DFT results

Calculations on Ti₂WNi (1 1 0) (#123) (slab thickness = 10.9 Å) with HSE06 hybrid DFT yield a DOS within ~0.2 eV of EF of 0.714 states/eV per atom.
With LDA+SOC, we obtain for a sheet of InBi2Se4 (R-3m) (2 layers) a DOS within ~0.2 eV of EF of 0.520 states/eV per atom.
Calculations on CoCr₂Se₄ (1 1 0) (#12) (slab thickness = 3.4 Å) with r2SCAN meta-GGA yield a DOS within ~0.2 eV of EF of 0.281 states/eV per atom, a DOS spin polarization near EF of 99.99 % and a largest on-site spin moment of 3.056 μ_B.
With r2SCAN meta-GGA, we obtain for SrCaNb₂O₆ (1 0 0) (#121) (slab thickness = 5.6 Å) a DOS within ~0.2 eV of EF of 0.557 states/eV per atom.
Calculations on Pt₅Cu (1 1 0) (#12) (slab thickness = 10.7 Å) with DFT (PBEsol) yield a DOS within ~0.2 eV of EF of 1.326 states/eV per atom.
Calculations on SrIrCoB2 (I-4m2) with DFT (PBEsol) yield a DOS within ~0.2 eV of EF of 0.232 states/eV per atom, a Hill shear modulus of 70.48 GPa, an E_Hill of 172.7 GPa, an elastic stiffness constant C11 of 268.6 GPa, an elastic stiffness constant C12 of 91.36 GPa and an elastic stiffness constant C13 of 37.64 GPa.
Calculations on a thin film exposing the (110) face of SrMgLaIn (thickness ~14 Å, Hg replacing the outermost In atoms) with r2SCAN meta-GGA yield a DOS within ~0.2 eV of EF of 0.911 states/eV per atom.
Calculations on Ru₃Ir₂NiAl₂ (1 1 0) (#123) (slab thickness = 9.6 Å) with DFT (PBEsol) yield a DOS within ~0.2 eV of EF of 0.899 states/eV per atom.
With SOGGA, we obtain for Ta₅W₄Cu (1 1 0) (#123) (slab thickness = 4.5 Å) a DOS within ~0.2 eV of EF of 1.153 states/eV per atom.
Calculations on TiNbPdZn (P4mm) with r2SCAN meta-GGA yield a DOS within ~0.2 eV of EF of 0.769 states/eV per atom and an average electron speed at the Fermi level of 2.557 10⁵ m/s.
With DFT (PBEsol), we obtain for a thin film exposing the (112̄0) face of NiAuIn₂ (thickness ~8 Å, Ag replacing the outermost In atoms) a DOS within ~0.2 eV of EF of 0.419 states/eV per atom.
With HSE06 hybrid DFT, we obtain for YSc₂Al₆ (#191) a DOS within ~0.2 eV of EF of 0.311 states/eV per atom.